Calculated properties

r²SCAN+rVV10 gives an IrO2(110)/PbTiO3(001)/IrO2(110) capacitor (P4mm film, O-terminated electrodes) under short-circuit conditions (11 cation planes thick, ending in PbO, rutile IrO2 strained to fit the film, single domain, at the interface that the polarization points away from) (remark: not checked against measurements; an electrode reconstructed; an interface reacted) an interfacial Pb–Ir contact density (Pb in the film, Ir in the electrode) of 2.7 per nm², a length of the shortest contact between lead in the film and iridium in the electrode of 3.36 angstrom and a mean interfacial bond length between film Pb and electrode Ir of 3.38 angstrom.
rev-vdW-DF2//r²SCAN+rVV10 predicts that W(NtBu)2(NMe2)2 adsorbed on bare In0.5Ga0.5As(110) (molecularly adsorbed at 0.51 per nm²) (remark: the same calculation in r2SCAN+rVV10 missed its lab check; the alloy is an ordered stand-in) has an energy of adsorption, negative when adsorption is favorable of -1.12 eV.
LAK on r²SCAN geometries gives a Ga atom (bonded to 4 O; 3.93 Å from the defect) at an O vacancy holding one H (charge -1; as H on metal; the missing O was bonded to 3 In and 1 Zn; nearest metals In at 1.9 Å, Zn at 2.2 Å, In at 2.3 Å, In at 2.5 Å and Ga at 3.2 Å) in amorphous multicomponent oxide with In, Ga and Zn cations in a mole ratio of 4:1:1 (remark: such values missed their lab check; a learned potential made the glass; it may ionize in a larger cell; metals trap two of the electrons, and in HSE06 such forms are almost never as stable as charge +1) a nuclear quadrupole coupling constant C_Q of ⁷¹Ga of 22.0 MHz.
r²SCAN gives a Si vacancy near the interface of a HfO2/SiO2 stack on Si(110) (4.4 Å into the Si from interface 4, the lower (110) face of Si against SiO2, at a site bonded to 4 Si) (remark: one site in one model; one charge is only metastable; the same calculation in HSE06 missed its lab check) an E(-1/-2) − EV, with EV of Si of 0.83 eV.
r²SCAN predicts that a Zn atom (bonded to 4 O; 3.51 Å from the defect) at interstitial H (charge +1; as a hydroxyl; nearest metals Zn at 2.3 Å, Zn at 2.4 Å, Zn at 2.5 Å, Zn at 2.5 Å and Zn at 2.8 Å) in amorphous InZnO_x (In/Zn = 1/5) (remark: such values missed their lab check; a learned potential made the glass) has a ⁶⁷Zn NMR quadrupolar coupling parameter C_Q of 37.9 MHz and an electric field gradient asymmetry parameter of 0.51.
PBEsol gives the polar Pca2₁ phase of HfO2 doped with C on 1.56% of anion sites and compensated by vacancies on 1.56% of O sites (cell and ions relaxed to zero stress, Hf32CO62 cell, single-domain state, 1 along the long axis, 3 along P measured from the fluorite phase) (remark: not checked against measurements) a second-order elastic constant C11 of 375 GPa, a second-order elastic constant C22 of 407 GPa, a second-order elastic constant C33 of 405 GPa, a second-order elastic constant C23 of 137 GPa, a second-order elastic constant C13 of 120 GPa and a second-order elastic constant C12 of 149 GPa.
PBEsol on r²SCAN geometries predicts that vacancy-mediated Nb diffusion in ZrB2 (P6/mmm) (Zr-substitutional, in a pair with V_Zr, rich limits at Δμi = 0 or zero vacancy formation energy, whichever is reached first, without other compounds) (remark: the same calculation in r2SCAN missed its lab check; may not be converged with the cell's size; diffusion in real samples may be far faster) has a diffusion activation energy at the equilibrium vacancy concentration under Zr-rich conditions of 12.26 eV and a diffusion activation energy at the equilibrium vacancy concentration under B-rich conditions of 9.02 eV.
r²SCAN ΔSCF predicts that a Ga atom (with a share of the trapped electrons; neighbours O at 1.85, 1.88 and 1.95 Å; nearest metal In at 2.96 Å; 3.04 Å from the defect) at interstitial H (charge -1; as a hydroxyl; nearest metals Ga at 2.3 Å, In at 2.6 Å, In at 2.8 Å, Ga at 3.0 Å and In at 3.3 Å) in amorphous In-Ga oxide (In:Ga = 3:1) (remark: not checked against measurements; a learned potential made the glass; the structure isn't a minimum in HSE06; it may ionize in a larger cell; metals trap two of the electrons, and in HSE06 such forms are almost never as stable as charge +1; includes a lasting rearrangement of the glass; without the cell's charged background, about 0.2 eV higher per unit of positive charge) has a Ga 2p core-level shift (CLS) from the mean Ga binding energy in the pristine film of -0.79 eV.
LDA gives zinc and molybdenum co-doped ZrO2, monoclinic P21/c polymorph, 6.25% and 6.25% of cation sites respectively (fully relaxed Zr28Zn2Mo2O64 supercell, one special quasi-random structure) (remark: not checked against measurements) a mean electronic dielectric constant of 5.60.
PBEsol on HSE06 geometries gives Co on Ge's site in diamond-cubic Ge (Fd-3m) (at the measured lattice, charge -1, spin 1, about C3v symmetry, nucleus: Ge with 1 Co at 2.39 Å and 3 Ge at 2.44 to 2.46 Å, 2.39 Å from the atom with the most spin) (remark: a mean over unlike nuclei or directions; sensitive to the k-mesh; rough, as it's sensitive to the k-mesh; the isotropic part lacks core polarization) an isotropic hyperfine coupling A_iso of the ⁷³Ge nucleus of 3.13 MHz and a ⁷³Ge anisotropic hf coupling A_aniso (A∥ = A_iso + 2A_aniso) of 0.94 MHz.
HSE06 predicts that the B–Mg complex (B(Si)–Mg(Si)) in beta-Si3N4 (charge -2, spin 1/2, about Cs symmetry, nucleus: N with 1 B at 1.60 Å and 2 Si at 1.72 to 1.73 Å, 2.52 Å from the atom with the most spin, mean of 2 alike) has a PAW-sphere p spin population of the atom of 0.026 electrons.
r²SCAN gives Mo diffusing interstitially in C (Fd-3m) (path: the lowest for long-range travel, charge 0) (remark: this method missed its lab check) a ΔP_min, lowest principal value of the transition-state elastic dipole tensor less the orientational average of the ground-state one (P > 0 for expansion) of -25.0 eV, a middle eigenvalue of ΔP = P_saddle − ⟨P_ground state⟩, with ⟨ ⟩ the average over orientations (positive for lattice expansion) of 7.7 eV and a largest eigenvalue of ΔPij = Pij(saddle) − ⟨Pij(ground state)⟩ averaged over orientations (positive for lattice expansion) of 28.9 eV.